{"formula": "amorphous SiO2 with 4.1 OH per nm²", "case": "reaction O-H* + O-AlCl2* → (O)2AlCl* + HCl (later ligand exchange; following O-H* + AlCl3 → O-AlCl2* + HCl; the grafted Al is bonded to one O and one OH of the surface), 1.45 nm² cell", "xc": "RPBE//r2SCAN+rVV10", "remark": "r2SCAN+rVV10 missed its lab check on barriers; one patch of a glass that a learned potential made", "activation barrier [eV]": 1.24}
{"formula": "silicon (100)-(2×1) with a single hydrogen on each dimer atom", "case": "etch step (*Si)2(*SiH)SiH + HBr(g) → (*Si)2SiHBr + *SiH2 (HBr breaking the Si-Si dimer bond), 1.18 nm² slab cell", "xc": "ωB97M-V//r2SCAN+rVV10 with a CCSD(T) cluster correction", "remark": "r2SCAN+rVV10 missed its lab check on barriers", "activation barrier (from the adsorbed state) [eV]": 1.40, "transition-state energy (relative to the separated reactants) [eV]": 1.24, "reverse barrier [eV]": 2.24, "overall barrier (largest rise from any state to a later one) [eV]": 1.40}
{"formula": "Cl-saturated Si(001)-(2×1) surface", "case": "reaction AsH3(g) + Cl* → AsH2* + HCl(g) (exchange with a surface group; the two bonds swap partners) at a surface Ge atom next to Si, A_cell = 2.36 nm²", "xc": "HSE06-D3(BJ)//r2SCAN+rVV10 with a CCSD(T) cluster correction", "remark": "not checked against measurements", "activation barrier (from the adsorbed state) [eV]": 0.96, "transition-state energy (relative to the separated reactants) [eV]": 0.78, "reverse barrier (from the adsorbed products) [eV]": 0.71}
{"formula": "β-Si3N4(0001) with 6.0 OH and 6.0 NH per nm², carrying the product of O-H* + MoF6 → O-MoF5* + HF", "case": "reaction MoF5* + H2 → MoHF4* + HF, in-plane cell area 1.50 nm²", "xc": "r2SCAN+rVV10", "remark": "not checked against measurements; the slab has a lower form", "activation barrier (from the adsorbed state) [eV]": 1.38, "transition-state energy (relative to the separated reactants) [eV]": 1.32, "reaction energy (from the separated reactants to the adsorbed products) [eV]": 0.59, "reaction energy (from the separated reactants to the separated products) [eV]": 1.22, "desorption energy of the gaseous product [eV]": 0.63}